Calculated properties

We ran TASK on a Si dangling bond (backed by three C) with N in place of the Si near the interface of Al2O3 on 4H-SiC(0001) (0.9 Å into the 4H-SiC from its (0001) silicon-face interface with Al2O3 (interface 1)) (remark: one site in one model; shallow levels aren't counted) and found that its stable charge state q at EF = EV (4H-SiC) is 1 e and its lowest-formation-energy charge state at the 4H-SiC conduction band minimum is -2 e.
We ran r2SCAN+rVV10 on a surface In atom (bonded to 4 O, and to O of the adsorbate; 1.4 Å below the adsorbate-free surface's top heavy atom) beside reacted CO2 (turned into CHO3 (with OH from the slab, on In and Zn)) on amorphous InGaZnO4 with 6.9 OH per nm² (coverage 0.86 per nm²) (remark: one small patch, and a learned potential made the glass; the surface is metastable, as it has a lower form; other products may be lower) and found that its d_min(In–O) is 2.02 Å, its longest In–O bond length is 2.17 Å and its In–O bond length to the adsorbate is 2.14 Å.
We ran PBEsol on RP-structured Sr2TiO4 ((001) film at +2% biaxial strain, space group Fmm2) (remark: not checked against measurements) and found that its energy of the strained cell relative to the stress-free cell is 59.1 meV per formula unit and its average in-plane stress (tensile positive) is 4.6 GPa.
We ran r2SCAN on a Zn atom (bonded to 4 O; 3.84 Å from the defect) (the higher in shift of 2 such) at an O vacancy holding two H (charge +2; as one H on metal and a hydroxyl; the missing O was bonded to 4 Zn; nearest metals Zn at 2.1 Å, Zn at 2.2 Å, Zn at 2.3 Å, Zn at 2.8 Å and Zn at 3.7 Å) in a-GaZnO (Ga:Zn = 1:5) (remark: not checked against measurements; a learned potential made the glass; without the cell's charged background, about 0.2 eV higher per unit of positive charge; with the core hole its sign may differ) and found that its Zn 1s binding energy shift in the initial-state approximation, relative to the Zn mean in the pristine film is 0.48 eV and its ΔEB(Zn 1s, initial state) with respect to the same site in the defect-free cell is 0.51 eV.
When the Zr-H pair (Zr_Hf–H_i) in monoclinic HfO2 (charge -1, C1 symmetry, local vibrational mode: the highest of 3) is calculated with r2SCAN, the mode kinetic energy fraction on the defect H is 0.98.
We ran HSE06 (relaxed in HSE06) on N_O in amorphous In-Ga-Zn-O (In:Ga:Zn = 1:2:1) (at an O site originally bonded to Ga at 1.84 Å, Zn at 1.88 Å, Ga at 1.88 Å, Fermi level at the conduction band minimum, against ½N2 and ½O2) (remark: a learned potential made the glass; not checked against measurements, and a related check on crystals missed; one site in one model; may include the glass's own relaxation) and found that its charged-state formation energy (q = +1) is 4.53 eV, its charged-state formation energy (q = 0) is 4.31 eV and its charged-state formation energy (q = -1) is 3.45 eV.
When a regular Si-O bond near the interface of SiO2 on the polar faces of 4H-SiC (0.1 Å into the amorphous SiO2 from interface 1, the Si face, (0001), of 4H-SiC against SiO2, total charge 0, reaction: Si-O + H2O → Si-OH + H-O) is calculated with HISS + transition-state theory with a kT/h prefactor (remark: one path at one site in one model; the bonds that change differ from those named; not checked against measurements), the log₁₀ of the forward reaction rate (s⁻¹) including zero-point energy at 125 °C is -56.8, the log₁₀ of the forward reaction rate (s⁻¹) including zero-point energy at 400 °C is -28.1, the log10 k_−1 (k_−1 in s⁻¹, reverse step, ZPE-corrected) at 125 °C is 9.6 and the log10 k_−1 (k_−1 in s⁻¹, reverse step, ZPE-corrected) at 400 °C is 11.2.
We ran LAK on r2SCAN geometries on an O atom (bonded to 1 In and 2 Zn at 1.91 to 2.07 Å) in a-InZnO (In:Zn = 1:2) (quenched sample no. 1, free of defects) (remark: such values missed their lab check; a learned potential made the glass) and found that its oxygen-17 quadrupolar coupling C_Q is 3.52 MHz.
We ran PBEsol (partly with r2SCAN force constants) + T-matrix and Boltzmann transport on Si on Ge's site in rutile GeO2 (P42/mnm) (neutral, 1e20 defects/cm³) (remark: the same calculation in r2SCAN missed its lab check) and found that its mean phonon-defect scattering rate at 1.5 THz (mass perturbation only) is 0.068 ns⁻¹, its mean phonon-defect scattering rate at 2 THz (mass perturbation only) is 0.21 ns⁻¹, its mean phonon-defect scattering rate at 3 THz (mass perturbation only) is 1.1 ns⁻¹, its mean phonon-defect scattering rate at 4 THz (mass perturbation only) is 4.8 ns⁻¹, its mean phonon-defect scattering rate at 6 THz (mass perturbation only) is 28 ns⁻¹ and its mean phonon-defect scattering rate at 8 THz (mass perturbation only) is 36 ns⁻¹.
We ran r2SCAN+rVV10 on single Mg atom on freestanding monolayer h-BN with a divacancy (saddle-point geometry for through-sheet diffusion) and found that its distance from the sheet's mid-plane is 0.00 Å, its Bader charge on the Mg atom is 1.66 e, its Mg magnetic moment (Hirshfeld) is 0.00 Bohr magnetons, its N↑ − N↓ is 0 Bohr magnetons, its shortest Mg–N interatomic distance is 1.87 Å and its shortest Mg–B interatomic distance is 2.30 Å.
We ran DLPNO-CCSD(T)/CBS//B3LYP-D4 plus ωB97M-V/SMD solvation on the aqueous reaction between the OH⁻ anion and Si(OH)F2-F that breaks the Si–F bond (with 3 extra explicit water molecules and 1 M etchant, via an associative route) (remark: this method missed its lab check) and found that its free energy of the pre-reaction complex with respect to the isolated reactants at 25 °C is -50.6 kJ mol⁻¹, its free energy of activation from the separated reactants to the first transition state at 25 °C (Si–O bond formation with 2 hydrogen transfers) is 8.7 kJ mol⁻¹, its ΔG(INT) vs. separated reactants (adduct, 25 °C) is -72.5 kJ mol⁻¹, its relative free energy of TS2 at 25 °C (Si-F cleavage, separated reactants taken as zero) is -32.6 kJ mol⁻¹ and its ΔG of the product complex vs. separated reactants (25 °C) is -54.0 kJ mol⁻¹.
We ran RPBE//r2SCAN+rVV10 on the reaction O-H* + O-Ti(NMe2)3* → (O)2Ti(NMe2)2* + HNMe2 (later ligand exchange; following O-H* + Ti(NMe2)4 → O-Ti(NMe2)3* + HNMe2; the grafted Ti is bonded to one O of the surface) on hydroxylated anatase TiO2(001), with 4.7 terminal OH per nm² (1.28 nm² cell) (remark: r2SCAN+rVV10 missed its lab check on barriers; may be largely strain) and found that its Ea from an intermediate is 0.12 eV, its reverse activation energy from the adsorbed products is 0.03 eV and its overall kinetic barrier for reaction and desorption (largest cumulative climb between any state and a later one) is 0.12 eV.